Calculated properties

When Sc3AsSe2 (C2/m) is calculated with r²SCAN+rVV10, the density of states N(E) averaged over approximately EF ± 0.4 eV is 0.484 states/eV per atom.